Simulation summary

Task: estimate the HSE06 result for a Ru_Ti center in antiferrodistortive SrTiO3 (charge 0, spin 1, about C1 symmetry, nucleus: Ti with 6 O at 1.87 to 2.04 Å, 3.92 Å from the atom with the most spin) (remark: hardly checked against measurements for such a metal; some of the distortion may be the host's own).
Answer: isotropic HFCC of titanium-47 0.90 MHz and A_dip(⁴⁷Ti) (A∥ = A_iso + 2A_dip) -0.04 MHz

Q: What does RPBE//rev-vdW-DF2 give for Zn(C2H5)2 adsorbed on C2H5-precovered Rh(111) with 5.0 C2H5 per nm² (1.01 nm² cell) (remark: the same calculation in rev-vdW-DF2 missed its lab check on clean surfaces; an adsorbed state may be short-lived; only a state on top of the layer, and a chemisorbed one may have been missed)?
A: The Ead (negative = bound) is 0.36 eV.

Q: What does HSE06 give for a Re_Be center in wurtzite BeO (remark: spin-orbit coupling matters here, and is left out; less sure for a partly filled d or f shell; the host's gap may be too narrow)?
A: The acceptor level (0/−) above Ev is 6.46 eV, the acceptor level (0/−) below Ec is 3.10 eV, the transition level (−/3−) above Ev is 7.74 eV, the transition level (−/3−) below Ec is 1.82 eV, the transition level (3−/4−) above Ev is 8.51 eV and the transition level (3−/4−) below Ec is 1.06 eV.

Q: What does r2SCAN on HSE06 geometries give for La_Al-Zn_Al in α-Al2O3 (charge 0, spin 1/2, about C1 symmetry, nucleus: La with 10 O at 2.14 to 3.00 Å, part of the defect, 4.12 Å from the atom with the most spin)?
A: The atomic spin population (Voronoi partitioning) is 0.031 electrons.